Calculated properties

* SiC (F-43m, No. 216), Pb solute atom at an Si lattice site, coherent TB on (111),, ortho-twin, in the 0 charge state: r2SCAN meta-GGA Bader charge of Pb at the site nearest the fault plane 1.16 e, nearest-neighbor distance of Pb on the site nearest the fault plane 2.152 Å, lead Bader net charge away from the fault (bulk-like site) 1.16 e, distance between Pb and its closest neighboring atom, far from the fault 2.15 Å, defect relaxation volume away from the fault, in the bulk-like region 12.4 Å^3
* single Pb adatom on freestanding graphene with a divacancy passivated by 4 H atoms, one per edge atom, in its adsorbed configuration: r²SCAN+rVV10 Bader effective charge of Pb, positive for electron loss 0.68 e, Hirshfeld magnetic moment of Pb 0.00 μB, total magnetic moment 0 μB, d_min(Pb–C) 2.51 Å
* lead interstitial in amorphous Si3N4, q = +1, average of the lowest-energy sites of the cells: r2SCAN meta-GGA (remark: a learned potential made the glass; charge or spin leaves the guest in some cells; the guest binds to a flaw of the glass in some cells) Bader effective charge of Pb, positive for electron loss 1.05 e, total magnetic moment 1 μB
* one Pb atom on free-standing monolayer 1T-ZrS2 with two S vacancies, one in each face and as close as they can be, where it lands: r²SCAN+rVV10 Bader effective charge of Pb, positive for electron loss 0.42 e, d_min(Pb–Zr) 3.19 Å
* one lead atom on free-standing monolayer 1H-TaS2 with one tantalum vacancy, in its adsorbed configuration: rev-vdW-DF2 Bader effective charge of Pb, positive for electron loss 0.94 e, Hirshfeld magnetic moment of Pb 0.00 μB, total magnetic moment 0 μB, d_min(Pb–S) 2.64 Å
* Ir (Fm-3m, No. 225), substitutional Pb on the Ir site at the (111) intrinsic stacking fault: r2SCAN meta-GGA Bader charge of Pb at the site nearest the fault plane 0.82 e, nearest-neighbor distance of Pb on the site nearest the fault plane 2.786 Å, lead Bader net charge away from the fault (bulk-like site) 0.82 e, distance between Pb and its closest neighboring atom, far from the fault 2.778 Å, defect relaxation volume away from the fault, in the bulk-like region 7.5 Å^3
* lead interstitial in amorphous SiO2, q = 0, average of the lowest-energy sites of the cells: r2SCAN meta-GGA (remark: a learned potential made the glass) Bader effective charge of Pb, positive for electron loss 0.56 e, total magnetic moment 1 μB
* Ru (Fm-3m, No. 225), substitutional Pb on the Ru site at the (111) intrinsic stacking fault: r²SCAN (VASP) Bader charge of Pb at the site nearest the fault plane 0.4 e, d_min(Pb–Ru) at the site closest to the fault plane 2.744 Å, off-center displacement of Pb at the site closest to the fault plane 0.08 Å, lead Bader net charge away from the fault (bulk-like site) 0.3 e, shortest nearest-neighbour distance d(Pb–Ru) at a site remote from the fault 2.786 Å, off-center displacement of Pb far from the fault 0.00 Å
* Si (Fd-3m, No. 227), (111) cleavage with Pb replacing Si atoms at the fracture plane, 1 Pb per 4 primitive in-plane unit cells (planar density 1.95 × 10¹⁴ cm⁻²), electrically neutral cell, cleaved between layers initially 2.36 Å apart, Pb on the relaxed fracture surface: r2SCAN meta-GGA QTAIM atomic charge q(Pb) 0.26 e, d_min(Pb-Si) 2.709 Å, height of lead relative to the outermost substrate atom 1.24 Å
* single Pb atom on suspended single-layer 1H-MoS2 with one V_S in the top face, as-landed position, atom supplied from below: r²SCAN+rVV10 Bader effective charge of Pb, positive for electron loss 1.05 e, Hirshfeld magnetic moment of Pb 0.01 μB, total magnetic moment 2 μB, d_min(Pb–S) 2.66 Å, d_min(Pb–Mo) 3.34 Å
* Rh (Fm-3m, No. 225), substitutional Pb on the Rh site at the (111) intrinsic stacking fault: r2SCAN meta-GGA Bader charge of Pb at the site nearest the fault plane 0.60 e, nearest-neighbor distance of Pb on the site nearest the fault plane 2.751 Å, lead Bader net charge away from the fault (bulk-like site) 0.60 e, distance between Pb and its closest neighboring atom, far from the fault 2.749 Å, defect relaxation volume away from the fault, in the bulk-like region 8.2 Å^3
* single Pb atom inserted into an organosilicate glass network (SiCOH) with a 2:3 ratio of methyl groups to Si atoms, charge: +1, configurational average over supercells: r2SCAN meta-GGA (remark: the glass is a bond-switching model) QTAIM charge of Pb at the start of migration 0.88 e, total spin moment at the initial state (IS) of the hop 1 μB, nearest-neighbor distance of Pb in the initial state of migration 2.64 Å, network deformation energy of the glass in the initial configuration of the diffusion hop 0.47 eV
* Au (Fm-3m, No. 225), lead on the gold sublattice at the γ_us configuration for (111) slip by 1/6[11-2]: r2SCAN meta-GGA Bader charge of Pb at the site nearest the fault plane 0.73 e, nearest-neighbor distance of Pb on the site nearest the fault plane 2.94 Å, lead Bader net charge away from the fault (bulk-like site) 0.73 e, distance between Pb and its closest neighboring atom, far from the fault 2.977 Å, defect relaxation volume away from the fault, in the bulk-like region 10.0 Å^3
* β-Si3N4 (P63/m, No. 176), Pb-on-Si substitution (PbSi), charge -2, atom: Pb with 4 N at 2.23 to 2.59 Å, part of the defect: r2SCAN meta-GGA ground-state q_Bader(Pb) 1.09 e
* interstitial Pb solute atom in hydrogenated amorphous silicon carbonitride SiCN:H (39% H), q = +1, average of the lowest-energy sites of the cells: r2SCAN meta-GGA (remark: the glass is a bond-switching model; charge or spin leaves the guest in some cells) Bader effective charge of Pb, positive for electron loss 0.77 e, total magnetic moment 1 μB
* an extra Pb atom in fluorosilicate glass (SiOF) with 7% F, charge +1, mean over cells' lowest sites: r2SCAN meta-GGA (remark: the glass is a bond-switching model) Bader effective charge of Pb, positive for electron loss 0.90 e, total magnetic moment 1 μB